{"compound": "SiGe with an a-Ca₂Sc₂O₅ overlayer", "method": "DFT (r2SCAN)", "remark": "a learned potential made the glass; this method failed its lab check", "insulator mass density ρ [g/cm^3]": 3.201, "optical dielectric constant of the insulator": 3.581}
{"compound": "amorphous Mg2Nb2O7 on 4H-SiC", "method": "DFT (r2SCAN)", "remark": "a learned potential made the glass", "insulator mass density ρ [g/cm^3]": 3.827, "optical dielectric constant of the insulator": 3.555}
{"compound": "Si with an a-Ti₀.₈Hf₀.₂O₁.₂₂N₀.₅₂ overlayer", "method": "DFT (r2SCAN)", "remark": "a learned potential made the glass; this method failed its lab check", "insulator mass density ρ [g/cm^3]": 4.913, "optical dielectric constant of the insulator": 6.006}
{"compound": "4H-SiC with an a-Ti₀.₇Ta₀.₃O₁.₅₆N₀.₃₉ overlayer", "method": "DFT (r2SCAN)", "remark": "a learned potential made the glass", "insulator mass density ρ [g/cm^3]": 4.847, "optical dielectric constant of the insulator": 5.199}
{"compound": "4H-SiC with an a-Ti₀.₈Ta₀.₂O₂.₁ overlayer", "method": "DFT (r2SCAN)", "remark": "a learned potential made the glass", "insulator mass density ρ [g/cm^3]": 3.971, "optical dielectric constant of the insulator": 4.258}
{"compound": "InAs with an a-Ti₀.₈Sc₀.₂O₁.₉ overlayer", "method": "DFT (r2SCAN)", "remark": "a learned potential made the glass; this method failed its lab check", "insulator mass density ρ [g/cm^3]": 3.449, "optical dielectric constant of the insulator": 4.668}
{"compound": "InGaAs₂ with an a-TiO₁.₇₁N₀.₁₉ overlayer", "method": "DFT (r2SCAN)", "remark": "a learned potential made the glass; this method failed its lab check", "insulator mass density ρ [g/cm^3]": 3.338, "optical dielectric constant of the insulator": 4.990}
{"compound": "Ge with an a-Sc₀.₉Al₀.₁O₁.₅ overlayer", "method": "DFT (r2SCAN)", "remark": "a learned potential made the glass; this method failed its lab check", "insulator mass density ρ [g/cm^3]": 3.614, "optical dielectric constant of the insulator": 4.056}
{"compound": "GaN with an a-Ti₀.₈Ca₀.₂O₁.₈ overlayer", "method": "DFT (r2SCAN)", "remark": "a learned potential made the glass", "insulator mass density ρ [g/cm^3]": 3.295, "optical dielectric constant of the insulator": 4.265}
{"compound": "Ga₂AsP with an a-Sc₂O₃ overlayer", "method": "DFT (r2SCAN)", "remark": "a learned potential made the glass; this method failed its lab check", "insulator mass density ρ [g/cm^3]": 3.718, "optical dielectric constant of the insulator": 4.258}
{"compound": "4H-SiC with an a-Ti₀.₇Y₀.₃O₁.₈₅ overlayer", "method": "DFT (r2SCAN)", "remark": "a learned potential made the glass", "insulator mass density ρ [g/cm^3]": 3.979, "optical dielectric constant of the insulator": 4.417}
{"compound": "amorphous Al0.8Lu0.2O1.5 on GaN", "method": "DFT (r2SCAN)", "remark": "a learned potential made the glass", "insulator mass density ρ [g/cm^3]": 4.456, "optical dielectric constant of the insulator": 2.887}
{"compound": "GaN with an a-Ba₀.₈Ta₀.₂O₁.₃ overlayer", "method": "DFT (r2SCAN)", "remark": "a learned potential made the glass", "insulator mass density ρ [g/cm^3]": 5.574, "optical dielectric constant of the insulator": 3.395}
{"compound": "GaAs with an a-AlO₀.₆N₀.₆ overlayer", "method": "DFT (r2SCAN)", "remark": "a learned potential made the glass; this method failed its lab check", "insulator mass density ρ [g/cm^3]": 3.007, "optical dielectric constant of the insulator": 3.534}
{"compound": "Si₃Ge with an a-Ti₀.₈Sc₀.₂O₁.₆₃N₀.₁₈ overlayer", "method": "DFT (r2SCAN)", "remark": "a learned potential made the glass; this method failed its lab check", "insulator mass density ρ [g/cm^3]": 3.468, "optical dielectric constant of the insulator": 4.979}
{"compound": "amorphous CaO on Si3Ge", "method": "DFT (r2SCAN)", "remark": "a learned potential made the glass; this method failed its lab check", "insulator mass density ρ [g/cm^3]": 2.974, "optical dielectric constant of the insulator": 3.377}
{"compound": "GaN with an a-Al₀.₈Ca₀.₂O₁.₄ overlayer", "method": "DFT (r2SCAN)", "remark": "a learned potential made the glass", "insulator mass density ρ [g/cm^3]": 2.839, "optical dielectric constant of the insulator": 2.676}
{"compound": "amorphous Ti0.9Al0.1O1.95 on 4H-SiC", "method": "DFT (r2SCAN)", "remark": "a learned potential made the glass", "insulator mass density ρ [g/cm^3]": 3.153, "optical dielectric constant of the insulator": 4.280}
{"compound": "GaN with an a-Al₀.₇Zn₀.₃O₁.₃₅ overlayer", "method": "DFT (r2SCAN)", "remark": "a learned potential made the glass", "insulator mass density ρ [g/cm^3]": 3.555, "optical dielectric constant of the insulator": 2.878}
{"compound": "Si₃Ge with an a-Al₀.₈Er₀.₂O₁.₀₉N₀.₂₇ overlayer", "method": "DFT (r2SCAN)", "remark": "a learned potential made the glass; this method failed its lab check", "insulator mass density ρ [g/cm^3]": 4.472, "optical dielectric constant of the insulator": 3.301}
{"compound": "monolayer WS₂ with an a-Sc₂O₃ overlayer", "method": "DFT (r2SCAN)", "remark": "a learned potential made the glass; this method failed its lab check", "insulator mass density ρ [g/cm^3]": 3.718, "optical dielectric constant of the insulator": 4.258}
{"compound": "InAs with an a-AlO₀.₃₃N₀.₇₈ overlayer", "method": "DFT (r2SCAN)", "remark": "a learned potential made the glass; this method failed its lab check", "insulator mass density ρ [g/cm^3]": 3.034, "optical dielectric constant of the insulator": 3.930}
{"compound": "GaN with an a-Al₀.₉Si₀.₁O₁.₃₃N₀.₁₅ overlayer", "method": "DFT (r2SCAN)", "remark": "a learned potential made the glass", "insulator mass density ρ [g/cm^3]": 2.936, "optical dielectric constant of the insulator": 2.798}
{"compound": "Si with an a-Ti₀.₈Ho₀.₂O₁.₉ overlayer", "method": "DFT (r2SCAN)", "remark": "a learned potential made the glass; this method failed its lab check", "insulator mass density ρ [g/cm^3]": 4.445, "optical dielectric constant of the insulator": 4.549}
{"compound": "amorphous Sr0.8Mg0.2O1 on GaN", "method": "DFT (r2SCAN)", "remark": "a learned potential made the glass", "insulator mass density ρ [g/cm^3]": 4.184, "optical dielectric constant of the insulator": 3.293}
{"compound": "amorphous Al0.6Ca0.4O1.3 on Ge", "method": "DFT (r2SCAN)", "remark": "a learned potential made the glass; this method failed its lab check", "insulator mass density ρ [g/cm^3]": 2.822, "optical dielectric constant of the insulator": 2.763}
{"compound": "GaN with an a-Sc₀.₇La₀.₃O₁.₅ overlayer", "method": "DFT (r2SCAN)", "remark": "a learned potential made the glass", "insulator mass density ρ [g/cm^3]": 4.489, "optical dielectric constant of the insulator": 4.085}
{"compound": "amorphous Sr0.7Ge0.3O1.3 on Si", "method": "DFT (r2SCAN)", "remark": "a learned potential made the glass; this method failed its lab check", "insulator mass density ρ [g/cm^3]": 4.256, "optical dielectric constant of the insulator": 2.949}
{"compound": "GaN with an a-Ti₀.₉Ca₀.₁O₁.₉ overlayer", "method": "DFT (r2SCAN)", "remark": "a learned potential made the glass", "insulator mass density ρ [g/cm^3]": 3.229, "optical dielectric constant of the insulator": 4.357}
{"compound": "monolayer WS₂ with an a-Ca₀.₉Hf₀.₁O₁.₁ overlayer", "method": "DFT (r2SCAN)", "remark": "a learned potential made the glass; this method failed its lab check", "insulator mass density ρ [g/cm^3]": 3.602, "optical dielectric constant of the insulator": 3.366}
{"compound": "Ge with an a-Ti₀.₉Sc₀.₁O₁.₉₅ overlayer", "method": "DFT (r2SCAN)", "remark": "a learned potential made the glass; this method failed its lab check", "insulator mass density ρ [g/cm^3]": 3.324, "optical dielectric constant of the insulator": 4.482}
{"compound": "4H-SiC with an a-Ti₀.₇Zr₀.₃O₂ overlayer", "method": "DFT (r2SCAN)", "remark": "a learned potential made the glass", "insulator mass density ρ [g/cm^3]": 3.788, "optical dielectric constant of the insulator": 4.519}